Calculated properties

r2SCAN meta-GGA run on NbP (space group I41md), free-standing 0.93 nm diameter [110] nanowire, 20 atoms per repeat, as Nb10P10 finished: share of the bulk's bonds lost in the ideal cut (bonds of up to 3.06 Å) = 23 %, share of undercoordinated atoms in the ideal cut = 70 %
r2SCAN meta-GGA run on copper dialuminide (space group I4/mcm), isolated [100] nanowire with a diameter of 1.48 nm, made, 72 atoms per repeat, as Al48Cu24 finished: share of the bulk's bonds lost in the ideal cut (bonds of up to 3.06 Å) = 17 %, share of undercoordinated atoms in the ideal cut = 50 %
r2SCAN meta-GGA run on tungsten silicide (space group I4/mmm), isolated [100] nanowire with a diameter of 0.57 nm, made, 6 atoms per repeat, as W2Si4 finished: share of the bulk's bonds lost in the ideal cut (bonds of up to 3.13 Å) = 47 %, share of undercoordinated atoms in the ideal cut = 100 %
r2SCAN meta-GGA run on nickel monosilicide (space group Pnma), isolated [010] nanowire with a diameter of 1 nm, made, 22 atoms per repeat, as Ni11Si11 finished: share of the bulk's bonds lost in the ideal cut (bonds of up to 2.72 Å) = 24 %, share of undercoordinated atoms in the ideal cut = 64 %
r2SCAN meta-GGA run on wolfram (space group Im-3m), isolated [100] nanowire with a diameter of 0.44 nm, made, 3 atoms per repeat finished: share of the bulk's bonds lost in the ideal cut (bonds of up to 3.3 Å) = 62 %, share of undercoordinated atoms in the ideal cut = 100 %
r2SCAN meta-GGA run on tantalum monophosphide (space group I41md), isolated [110] nanowire with a diameter of 0.92 nm, made, 20 atoms per repeat, as Ta10P10 finished: share of the bulk's bonds lost in the ideal cut (bonds of up to 3.03 Å) = 23 %, share of undercoordinated atoms in the ideal cut = 70 %
r2SCAN meta-GGA run on rhodium aluminide (space group Pm-3m), isolated [100] nanowire with a diameter of 0.58 nm, made, 6 atoms per repeat, as Al3Rh3 finished: share of the bulk's bonds lost in the ideal cut (bonds of up to 3.09 Å) = 43 %, share of undercoordinated atoms in the ideal cut = 100 %
r2SCAN meta-GGA run on nickel monoaluminide (space group Pm-3m), isolated [111] nanowire with a diameter of 0.85 nm, made, 24 atoms per repeat, as Al12Ni12 finished: share of the bulk's bonds lost in the ideal cut (bonds of up to 2.97 Å) = 29 %, share of undercoordinated atoms in the ideal cut = 75 %
r2SCAN meta-GGA run on AlPt (space group P213), isolated [110] nanowire with a diameter of 1.5 nm, made, 84 atoms per repeat, as Al42Pt42 finished: share of the bulk's bonds lost in the ideal cut (bonds of up to 3.12 Å) = 18 %, share of undercoordinated atoms in the ideal cut = 57 %
r2SCAN meta-GGA run on MoP (space group P-6m2), free-standing 0.48 nm diameter [0001] nanowire, 4 atoms per repeat, as Mo2P2 finished: share of the bulk's bonds lost in the ideal cut (bonds of up to 2.94 Å) = 50 %, share of undercoordinated atoms in the ideal cut = 100 %
DFT (PBEsol) run on cobalt monoaluminide (space group Pm-3m), isolated [110] nanowire with a diameter of 0.46 nm, made, 6 atoms per repeat, as Al3Co3 finished: share of the bulk's bonds lost in the ideal cut (bonds of up to 2.93 Å) = 57 %, share of undercoordinated atoms in the ideal cut = 100 %
r2SCAN meta-GGA run on Os (space group P63/mmc), free-standing 0.44 nm diameter [2-1-10] nanowire, 3 atoms per repeat finished: share of the bulk's bonds lost in the ideal cut (bonds of up to 3.21 Å) = 56 %, share of undercoordinated atoms in the ideal cut = 100 %
r2SCAN meta-GGA run on copper (space group Fm-3m), isolated [110] nanowire with a diameter of 1.99 nm, made, 69 atoms per repeat finished: share of the bulk's bonds lost in the ideal cut (bonds of up to 3.03 Å) = 11 %, share of undercoordinated atoms in the ideal cut = 38 %
r2SCAN meta-GGA run on molybdenum (space group Im-3m), isolated [111] nanowire with a diameter of 0.6 nm, made, 5 atoms per repeat finished: share of the bulk's bonds lost in the ideal cut (bonds of up to 3.28 Å) = 46 %, share of undercoordinated atoms in the ideal cut = 100 %
r2SCAN meta-GGA run on titanium(III) nitride (space group Fm-3m), isolated [111] nanowire with a diameter of 0.94 nm, made, 54 atoms per repeat, as Ti27N27 finished: share of the bulk's bonds lost in the ideal cut (bonds of up to 2.54 Å) = 22 %, share of undercoordinated atoms in the ideal cut = 56 %
r2SCAN meta-GGA run on titanium disilicide (space group Fddd), isolated [100] nanowire with a diameter of 1.21 nm, made, with a the shortest axis and c the longest, 39 atoms per repeat, as Ti13Si26 finished: share of the bulk's bonds lost in the ideal cut (bonds of up to 3.06 Å) = 19 %, share of undercoordinated atoms in the ideal cut = 67 %